Compound  Symmetry  Method  Result
K₂PdS₂  No. 71  DFT (r2SCAN)  wavenumber of the lowest-lying optical phonon at the Brillouin zone centre (negative if imaginary) 88.29 cm-1; average high-frequency dielectric constant 5.171; isotropically averaged refractive index n(λ → ∞) 2.274
CdPbN₂  No. 122  DFT (PBEsol)  wavenumber of the lowest-lying optical phonon at the Brillouin zone centre (negative if imaginary) 82.81 cm-1